When Ga<sub>5</sub>Ni<sub>2</sub>La (Immm) is calculated with r2SCAN meta-GGA, the resistivity at 300 K is 16.0 μΩ cm. We ran r2SCAN meta-GGA on RuPtSr<sub>2</sub>O<sub>6</sub> (C2/m) and found that its rms displacement at 298 K (Ru, a) is 0.068 Å, its rms displacement at 298 K (Ru, b) is 0.057 Å, its rms displacement at 298 K (Ru, c) is 0.063 Å, its rms displacement at 298 K (O, a) is 0.092 Å, its rms displacement at 298 K (O, b) is 0.088 Å and its rms displacement at 298 K (O, c) is 0.089 Å. When LiGe<sub>2</sub>N<sub>3</sub> (Cmc2<sub>1</sub>) is calculated with r2SCAN meta-GGA, the electron Frohlich coupling is 0.682, the electron polaron binding is 62 meV, the electron polaron mass is 0.36 m_e, the hole Frohlich coupling is 1.86, the hole polaron binding is 173 meV and the mean longitudinal polar phonon is 91 meV. When Mo<sub>2</sub>CrSe<sub>2</sub>S<sub>4</sub> (R3m) is calculated with r2SCAN+rVV10, the magnetic moment is 0.00 μB/atom. When Sr2AlSiP (P21/m) is calculated with r2SCAN+SOC (remark: The undoped crystal's own electrons and holes change the coefficient by 10 μV/K or more up to 10¹⁸ per cm³ at 600 K and up to 10¹⁹ at 900 K, and the second set's often at heavier doping and lower temperature too. Those values hang on the gap, and on giving electrons and holes the same relaxation time. r2SCAN usually makes a gap too narrow. HSE06 gives these bands a gap of 0.73 eV), the undoped conductivity over relaxation time (best conducting, 300 K) is 0.0014 ×10¹⁸ per Ω m s, the undoped conductivity over relaxation time (best conducting, 600 K) is 0.28 ×10¹⁸ per Ω m s, the undoped conductivity over relaxation time (best conducting, 900 K) is 2.0 ×10¹⁸ per Ω m s, the undoped conductivity over relaxation time (second, 300 K) is 0.00041 ×10¹⁸ per Ω m s, the undoped conductivity over relaxation time (second, 600 K) is 0.073 ×10¹⁸ per Ω m s and the undoped conductivity over relaxation time (second, 900 K) is 0.47 ×10¹⁸ per Ω m s. We ran HSE06+SOC on negative charge carriers (e⁻) in MgCaBaSbP (Cmc2<sub>1</sub>) and found that its highest power factor over relaxation time (300 K) is 3.9 ×10¹⁰ W/(m K² s), its highest power factor over relaxation time (600 K) is 10 ×10¹⁰ W/(m K² s) and its highest power factor over relaxation time (900 K) is 17 ×10¹⁰ W/(m K² s). When holes in Mg2NF (I41/amd) is calculated with r2SCAN+SOC, the Seebeck coefficient at 900 K (doping 1e+18 per cm³) is 805 μV/K, the Seebeck coefficient at 900 K (doping 1e+19 per cm³) is 607 μV/K, the Seebeck coefficient at 900 K (doping 1e+20 per cm³) is 408 μV/K and the Seebeck coefficient at 900 K (doping 1e+21 per cm³) is 210 μV/K. We ran r2SCAN meta-GGA on K<sub>2</sub>PdS<sub>2</sub>O<sub>8</sub> (P-1) and found that its mean phonon frequency (K) is 121 cm-1, its mean phonon frequency (Pd) is 187 cm-1, its mean phonon frequency (S) is 668 cm-1 and its mean phonon frequency (O) is 507 cm-1. When FeRuO4 (P21/c) (at 600 K) is calculated with r2SCAN+U, the median free path (heat carriers) is 24 nm, the median speed (heat carriers) is 3.9 km/s and the median lifetime (heat carriers) is 5.2 ps. When BiInNi<sub>2</sub>Ti<sub>2</sub> (I-42d) is calculated with r2SCAN meta-GGA (remark: signs depend on the cell's orientation), the piezoelectric strain coefficient (d14) is 14.7 pC/N and the piezoelectric strain coefficient (d36) is 14.8 pC/N. We ran HSE06+SOC on electrons in CaZn2F6 (C2/m) and found that its Seebeck coefficient at 300 K (doping 1e+18 per cm³) is -416 μV/K, its Seebeck coefficient at 300 K (doping 1e+19 per cm³) is -224 μV/K and its Seebeck coefficient at 300 K (doping 1e+20 per cm³) is -75 μV/K. When CuTlPO<sub>4</sub> (C2/c) (at 600 K) is calculated with r2SCAN meta-GGA, the lattice thermal conductivity is 0.76 W/(m K), the isotopically pure lattice thermal conductivity is 0.76 W/(m K), the lattice thermal conductivity in 100 nm grains is 0.74 W/(m K), the lattice thermal diffusivity is 0.31 mm²/s, the isochoric heat capacity is 2.47 MJ/(m³ K) and the heat capacity weighted anharmonic linewidth percent of frequency is 7.8.